DFT results

rev-vdW-DF2 gives the loss of one H atom from adsorbed CH2CHCHCH to the Ru(10-11) surface, leaving CH2CHCHC* and H* (remark: not checked against measurements) a reaction energy at infinite separation of the adsorbed species of -0.67 eV.

harmonic transition-state theory on rev-vdW-DF2 predicts that the reaction CH3CH(CH3)NC(CH3)NC(CH2)CH3* → CH3C(CH2)NC(CH3)NC(CH3)CH3* + H* on Ni-terminated δ-Ni2Si(100) (axes b < a < c) (remark: this method missed its lab check on barriers) has a log10 of the rate constant of the forward reaction in s⁻¹ at 200 °C of 4.2, a log10 of the rate constant of the forward reaction in s⁻¹ at 300 °C of 5.8, a log10 of the rate constant of the forward reaction in s⁻¹ at 400 °C of 6.9 and a log10 of the reverse rate constant in s⁻¹ at 300 °C, per site at unit coverages of 7.6.

r²SCAN+rVV10 gives the reaction Si-H + H2S → Si-SH + H2 of one molecule with one Si-H bond in hydrogenated amorphous silicon carbonitride (SiCN:H) with 39% H (modelled as Si36N22C28H54) (lowest found in a search over such bonds) (remark: barely checked against measurements; the glass is a bond-switching model; probably about 0.2 eV too low, to judge by coupled cluster on molecules) a transition-state energy relative to the gas-phase molecule and pristine glass of 1.33 eV.

RPBE//r²SCAN+rVV10 predicts that the reaction O-AlMe2* + H2O → O-AlMe(OH)* + CH4 (co-reactant's ligand exchange; following O-H* + AlMe3 → O-AlMe2* + CH4; the grafted Al is bonded to one O and one OH of the surface) on amorphous InGaZnO4 with 6.9 OH/nm² (1.16 nm² slab cell) (remark: r2SCAN+rVV10 missed its lab check on barriers; one patch of a glass that a learned potential made; other bonds change too; the barrier may be largely the molecule's release from another site) has an activation barrier from the adsorbed state of 1.12 eV, a transition-state energy relative to the separated reactants of 0.85 eV and a reverse barrier from the adsorbed products of 1.05 eV.

HSE06 ΔSCF on r²SCAN+rVV10 geometries gives a C atom (bonded to 3 H and In, and to Al of the surface; one of 2 alike) of intact adsorbed InMe3 on clean AlN(10-10) (1.08 nm⁻² coverage) (remark: not checked against measurements; partly dissociated, with a bond stretched by over 18%; at best metastable, as a reacted form is lower) a C 1s core-level shift relative to C bonded to 3 H and In in gas-phase InMe3 of -0.74 eV.

RPBE on rev-vdW-DF2 geometries gives one molybdenum atom on an unsupported 1H-phase NbS2 monolayer with one sulfur vacancy on the upper side (remark: the same calculation in r2SCAN+rVV10 missed its lab check) a binding energy at the most stable site, relative to the free atom (positive = bound) of 4.23 eV, a saddle-point energy for permeation relative to the free atom of -2.43 eV, a ΔE at the most stable site, relative to an adatom on the defect-free sheet of 0.12 eV and an energy of the penetration transition state referenced to the adatom on the pristine sheet of 1.91 eV.

ωB97M-V/SMD//B3LYP-D4 with 12 explicit outer waters predicts that aqueous [Ga(NH3)2(H2O)4]³⁺ (octahedral, singlet) has an intrinsic atomic orbital charge summed over the explicit outer waters of 0.74 e.

HSE06 on r²SCAN geometries predicts that an O atom (bonded to 1 Ga and 3 Zn; 2.96 Å from the defect) at interstitial H (charge -1; as H on metal; nearest metals Zn at 1.7 Å, Zn at 1.7 Å, Zn at 2.8 Å, Ga at 2.8 Å and Zn at 3.1 Å) in a-Ga-Zn-O (cation ratio Ga:Zn = 1:2) (remark: such values missed their lab check; a learned potential made the glass; usually not the lowest form at this charge) has a ¹⁷O QCC (C_Q) of -2.21 MHz.

r²SCAN molecular dynamics predicts that the recoil ejection of SiF3 from the surface of Si0.5Ge0.5(100)-(2×1), with one H on each dimer atom, then modified (H replaced by F: 6.5 per nm²) (3.594 eV center-of-mass recoil of SiF3 along the outward normal, with its Si atom 0.98 Å below the highest atom and 1 Si-Ge bond to the substrate, cell area 1.22 nm², T = 0 K, one trajectory) has a pull-back force on SiF3 at 20.82 fs of 2.02 eV/Å, a pull-back force on SiF3 at 40.43 fs of 1.99 eV/Å, a pull-back force on SiF3 at 69.85 fs of 1.69 eV/Å, a pull-back force on SiF3 at 112.35 fs of 0.77 eV/Å and a pull-back force on SiF3 at 184.27 fs of 0.12 eV/Å.

RPBE//rev-vdW-DF2 gives the elementary step *C2H4 → 2 *CH2 on the Ru/Si-terminated (110) facet of CsCl-structured RuSi a forward barrier Ea,fwd, referenced to the adsorbed reactant of 2.09 eV and a transition-state energy referenced to the vapor-phase reactant of 1.81 eV.

HSE06 predicts that vanadium diffusing interstitially in diamond-cubic germanium (Fd-3m, #227) (path: the lowest for long-range travel, charge +2) (remark: the same calculation in r2SCAN missed its lab check) has a volume of migration, defined as +∂Em/∂p of 8.6 Å³, a slope of migration energy vs. tensile biaxial strain in the (001) plane of -50 meV/%, a min. dE_m/dε over orientations (uniaxial stress ∥ [110], tensile ε > 0) of -29 meV/% and an upper limit over orientations of the slope of hopping barrier versus tensile strain, uniaxial loading along [110] of -20 meV/%.

TASK on r²SCAN geometries gives P-4m2 Si3Ge with 6.25% of the Ge atoms replaced by P (7.5×10²⁰ cm⁻³) (ordered alloy supercell, periodic charge-neutral doping, pristine r2SCAN lattice constants, SOC not included) (remark: not checked against measurements; the sampled k-points may miss some valleys) a height of the Fermi level above the conduction band bottom in the undoped crystal with the same free-electron density and a uniform neutralising background of 0.466 eV.

harmonic transition-state theory on r²SCAN+rVV10//rev-vdW-DF2 predicts that the CH2NH2(a) → CHNH2(a) + H(a) step on the C49-TiSi2(021) slab terminated by Si (bulk cell with a < c < b) (remark: the same calculation in rev-vdW-DF2 missed its lab check on barriers) has a log10 of the rate constant of the forward reaction in s⁻¹ at 200 °C of -0.8, a log10 of the rate constant of the forward reaction in s⁻¹ at 300 °C of 1.6, a log10 of the rate constant of the forward reaction in s⁻¹ at 400 °C of 3.4 and a log10 of the reverse rate constant in s⁻¹ at 300 °C, per site at unit coverages of 4.6.

PW6B95-D3(BJ)//ωB97X-D3(BJ) predicts that the reaction of AlCl3 with SiH2Cl2 to form Al(SiHCl2)Cl2 and HCl in the gas phase (remark: not checked against measurements) has a 298 K activation enthalpy for the singlet channel measured from the separated-reactant asymptote of 157.3 kJ/mol.

PBEsol predicts that cubic NiAsSe (P213, #198) (r2SCAN lattice parameters and atomic positions) has a Sharvin conductance per unit area through the (001) plane of 0.497 ×10¹⁵ S/m², a Sharvin conductance per unit area through the (110) plane of 0.453 ×10¹⁵ S/m² and a Sharvin conductance per unit area through the (111) plane of 0.461 ×10¹⁵ S/m².

B3LYP-D4/C-PCM predicts that the first intermediate in the wet etching of silicon nitride by HF2⁻(aq), modeled as Si-N bond breaking in the Si(NH2)(OH)2-NHSiH3 cluster (3 further explicit waters, etchant at 1 mol/L, associative path; at this point: adduct) has a d(Si–N) for the bond to the leaving group of 1.734 Å, a d(Si–F) of the new bond of 1.720 Å and a ∠(new ligand–central atom–leaving group) of 90 degrees.

PBEsol gives the band of the antisymmetric In-C stretch of CH3 bonded to In (one mode per cell) at the reacting site after the step O-H* + InMe3 → O-InMe2* + CH4 on hydroxylated α-cristobalite SiO2(101) (single silanols, 4.9 OH/nm²) (lateral cell size 1.6 nm²) (remark: not checked against measurements; the product may have lower forms) an integrated IR absorption intensity per cell, polarised along the surface normal of 0.0 km/mol.

RPBE at r²SCAN's lattice gives an interstitial H atom in rutile (titania) (defect charge +1, Cs point symmetry) (remark: the perfect host has unstable modes in r2SCAN) a H–O bond length at the defect of 0.983 Å and a H...O separation between the hydrogen of the defect and the closest acceptor it points towards of 2.069 Å.

HSE06 on r²SCAN geometries predicts that an O atom (bonded to 2 Ga and 1 Zn; 2.91 Å from the defect) at an O vacancy holding two H (charge 0; as two H on metals; the missing O was bonded to 2 In and 1 Ga; nearest metals In at 1.8 Å, Ga at 1.8 Å, In at 2.3 Å, Ga at 3.1 Å and Ga at 3.2 Å) in amorphous oxide with a metal composition of In:Ga:Zn = 1:3:2 (remark: such values missed their lab check; a learned potential made the glass) has a ¹⁷O QCC (C_Q) of -4.28 MHz.

PBEsol ΔSCF on r²SCAN+rVV10 geometries predicts that an N atom (in C9H24HfN3; bonded to 2 C and Hf, and to Hf of the surface) of the adsorbed product of the step O-H* + Hf(NEtMe)4 → O-Hf(NEtMe)3* + HNEtMe on hydroxylated m-HfO2(001) at a bridging OH coverage of 7.6 nm⁻² (0.95 nm⁻² coverage) (remark: its lab check passed, but had no case like this; the product may have lower forms) has a N 1s core ionization energy (relative to the vacuum level of the surface with no adsorbate, calibrated using one experimental peak) of 402.88 eV.

harmonic transition-state theory on rev-vdW-DF2 predicts that the elementary step SiCl2I2* + * → SiClI2* + Cl* on Mo3Si(110) with Si termination (remark: this method missed its lab check on barriers; the barrier may be too low, as DFT didn't follow the whole path) has a log10 of the rate constant of the forward reaction in s⁻¹ at 200 °C of 8.4, a log10 of the rate constant of the forward reaction in s⁻¹ at 300 °C of 9.1, a log10 of the rate constant of the forward reaction in s⁻¹ at 400 °C of 9.6, a log10 of the reverse rate constant in s⁻¹ at 300 °C, per site at unit coverages of 5.3 and a log10 of the reaction probability per gas-surface collision at 300 °C of 0.0.

ωB97M-V//ωB97X-D3(BJ) predicts that the gas-phase dissociative electron attachment e⁻ + Mg(NH2)(OtBu) → Mg(OtBu)⁻ + NH2 (remark: not checked against measurements) has a thermochemical threshold at 0 K of 2.31 eV.

HSE06 predicts that an interstitial Ta atom in β-trisilicon tetranitride (charge -2, spin 1/2, about C1 symmetry, nucleus: Si with 4 N at 1.80 to 1.95 Å and 1 Ta at 2.46 Å, 2.46 Å from the atom with the most spin) (remark: a lower, rearranged state exists; the isotropic part lacks core polarization) has an isotropic hyperfine interaction with the ²⁹Si nucleus of 31.8 MHz and a ²⁹Si anisotropic HFCC A_aniso (A∥ = A_iso + 2A_aniso) of 1.23 MHz.

DD-PBE0 predicts that N-doped amorphous In-Ga-O (one N_O, In:Ga = 2:1) (O site, originally CN = 3 with r(O–Ga) = 1.87, 1.92 Å and r(O–In) = 2.24 Å) (remark: a learned potential made the glass; not checked against measurements, and a related check on crystals missed; a single hole may be bound too weakly; one site in one model; may include the glass's own relaxation) has a (1+/0) charge transition level below the CBM of 0.00 eV, a (0/1-) charge transition level below the CBM of 1.18 eV, a (1+/0) charge transition level above the VBM of 3.21 eV and a (0/1-) charge transition level above the VBM of 2.03 eV.